We ran DFT-r2SCAN on HoCuPb (P63/mmc) and found that its elastic constant (C11) is 154 GPa, its elastic constant (C12) is 75.0 GPa, its elastic constant (C13) is 48.6 GPa, its elastic constant (C33) is 88.3 GPa and its elastic constant (C44) is 50.1 GPa.
When V6GaSb (Pm-3) is calculated with DFT-r2SCAN, the magnetisation is 0.12 T and the spin polarisation at Fermi level is -33 %.
When CuPN2 (I-42d) is calculated with DFT-r2SCAN, the electron density of states mass is 0.42 m_e, the effective density of conduction states at 300 K is 6.9e+18 per cm³, the distance to the next conduction band is 0.25 eV, the hole mass is 3.7 m_e, the hole density of states mass is 7.8 m_e and the effective density of valence states at 300 K is 5.5e+20 per cm³.
When LiIn5I6 (C2/m) is calculated with r²SCAN+rVV10, the formation energy is -0.61 eV/atom.
We ran DFT-r2SCAN on NiGa2 (I4/mmm) and found that its colour CIELAB (L*) is 77, its colour CIELAB (a*) is 2, its colour CIELAB (b*) is 3 and its colour CIELAB (C*) is 3.
When ordered Ca3SbAs0.5P0.5 (P2_1/c) is calculated with r²SCAN+rVV10, the bulk modulus is 41 GPa.
When Sr2Mg2P3 (C2/m) is calculated with DFT-r2SCAN, the mean Bader charge (Sr) is 1.44 e, the mean Bader charge (Mg) is 1.60 e and the mean Bader charge (P) is -2.02 e.
When CaNi3AgB (P6/mmm) is calculated with DFT-r2SCAN, the elastic constant (C11) is 208 GPa, the elastic constant (C12) is 87.2 GPa, the elastic constant (C13) is 73.0 GPa, the elastic constant (C33) is 253 GPa and the elastic constant (C44) is 43.0 GPa.
We ran DFT-r2SCAN on MgIr4B3 (Pmmm) and found that its permittivity at 633 nm (ε1) is 4.3 and its permittivity at 633 nm (ε2) is 12.
We ran r²SCAN+rVV10 on Ca2AcPaSb4 (P2/m) and found that its electron mass (at 4° from [101]) is 0.52 m_e, its electron mass (along b) is 0.63 m_e and its electron mass (at 2° from [10−1]) is 3.2 m_e.
When TiAu3 (Pmmn) is calculated with DFT-r2SCAN, the calculated band gap is 0.00 eV.
We ran DFT-r2SCAN on BiInO3 (Pnma) and found that its hole mass (along a) is 2.5 m_e, its hole mass (along b) is 3.6 m_e and its hole mass (along c) is 4.5 m_e.
We ran DFT-r2SCAN on Ca5Al2Bi (I4/mcm) and found that its net magnetic moment is 0.23 μB/atom.
When Sr2Se3 (C2/c) is calculated with r²SCAN+rVV10, the hole mass (at 19° from the normal to the bc plane) is 0.65 m_e, the hole mass (along b) is 1.5 m_e and the hole mass (at 19° from c) is 3.4 m_e.
When Ti3Fe2Zn3 (P-62m) is calculated with DFT-r2SCAN, the Curie temperature is 766 K, the mean field temperature is 1010 K, the Curie Weiss temperature is 1010 K and the magnon bandwidth is 443 meV.
We ran DFT-r2SCAN on Hf6C (P-31m) and found that its plasma frequency is 2.30 eV, its rms Fermi velocity is 2.78 ×10⁵ m/s, its resistivity times mean free path is 27.6 ×10⁻¹⁶ Ω m², its lowest plasma frequency is 2.04 eV, its highest plasma frequency is 2.74 eV and its resistivity times mean free path along best axis is 21.3 ×10⁻¹⁶ Ω m².